First-principles data

Crystal, Space group, Theory, Shear modulus of elasticity [GPa], Modulus of elasticity in tension [GPa]
Au₂O₄Sr, I4₁/a, r²SCAN, 45, 119
Gd₃IrRh₂Sn₃, P6̄2m, r²SCAN, 37, 102
Ag₄Lu, I4/m, PBE, 30.8, 83
Ba₂LaNbO₆, C2/m, r²SCAN, 44, 119
Be₂Ca₃Rh₂Si₄, Immm, r²SCAN, 67, 163
YbAl2, Fd-3m, r²SCAN, 56, 133
LuMgPt₂, Fm3̄m, r²SCAN, 26, 73
CuLaNi₃Zn, P6̄m2, r²SCAN, 55.3, 145
FeNi4Al3, Im-3m, PBE, 79, 204
SiP, P63/mmc, r²SCAN+rVV10, 30.8, 74.4
Al₃O₆Sb, P3̄, r²SCAN+rVV10, 53, 127
BeCo₃W₂, Cmcm, r²SCAN, 108, 282
CsLiBr2, P4/nmm, r²SCAN, 6.8, 18
MgPbPd₉Tl, I4mm, r²SCAN, 37, 103
GeLi₂Mg, Fm3̄m, r²SCAN, 28, 68
Li2BaMgN2, P-4m2, r²SCAN, 26.2, 69.5